First-principles data

1. ordered Mg₀.₂Cd₀.₂Zn₀.₆S₀.₂Se₀.₈ [Cm]: DFT (LDA) cell volume per atom 23 Å³/atom